When ordered Ga₀.₅Al₀.₅Sb (R3m) (+1.2% biaxial strain in the (0001) plane) is calculated with PET-MAD-S 1.6 (machine-learned potential), the volume is 30 Å³ per atom.
When Ag₂CdGeSe₂Te₂ (C2) is calculated with r²SCAN, the volume is 29 Å³ per atom.